DFT results

W(110) with adsorbed Al(CH3)F
functional: rev-vdW-DF2
remark: some starts fell apart, so it may be short-lived
d_min(Al–W), adsorbate Al to surface W: 2.64 Å
d_min(F–W), adsorbate F to surface W: 2.21 Å
intra-adsorbate Al–C bond length: 1.95 Å
intra-adsorbate C–H bond length: 1.10 Å
intra-adsorbate Al–F bond length: 1.79 Å